- W3O8 (Pbam): DFT-r2SCAN energy width ΔE of the transparent range above the lowest plasmon resonance 1.28 eV, width of the photon-energy interval showing hyperbolic behaviour 0.34 eV, chroma C* 58, lightness index L* 75, color coordinate a* -5, CIE b* 57
- KMg₄S₆Y (R3̄m): DFT-HSE06 mean atomic volume 24 Å³/atom
- NiO₂Pd (R3̄m): DFT-r2SCAN ΔE_f -0.9 eV/atom
- AlLaOP₂Zn (R3m), temperature: 300: Boltzmann equation in PET-MAD, on a structure that the potential relaxed and DFT didn't direction-averaged lattice thermal conductivity at 300 K from the phonon BTE with a machine-learning interatomic potential 8.82 W/m·K, lattice contribution to the thermal conductivity at 300 K, maximum over all directions (Boltzmann transport, machine-learnt potential) 10.02 W/m·K, lattice thermal conductivity along the least conductive direction at 300 K (BTE, machine-learned potential) 6.43 W/m·K, ratio of maximum to minimum directional lattice thermal conductivity at 300 K from the Boltzmann transport equation with a machine learning interatomic potential 1.56, mean phonon thermal conductivity κ_ph at 300 K for isotopically pure material (Boltzmann transport, machine-learned force field) 8.93 W/m·K, mean relative phonon linewidth at 300 K (BTE, machine-learning potential) 1.47 %
- ClHHgSZr (P3m1), carriers: electrons, per-atom: 0.05: DFT-r2SCAN r2SCAN-calculated critical temperature for superconductivity at an electron doping level of 0.05 per atom 8.8 K, superconducting T_c from an anisotropic r2SCAN calculation with 0.05 extra electrons/atom 8.7 K, EPC constant λ at an n-type doping level of 0.05 electrons/atom (r2SCAN) 0.94, ω_log (r2SCAN, electron doping of 0.05 e/atom) 12.1 meV
- CuSiTa (P4/nmm), (111)-oriented surface: DFT-r2SCAN work function φ 4.8 eV
- Y3Zn2Al2Ge4As (R3m), (0001) surface: DFT-r2SCAN γ_surf 0.6 J/m²
- B₂Ta₃ (P4/mbm): Ziman's formula (on r²SCAN's electron-phonon coupling, with PBEsol's spin-orbit correction) r2SCAN phonon-limited temperature coefficient of resistivity α at 300 K with any correction for spin-orbit coupling 0.418 % per K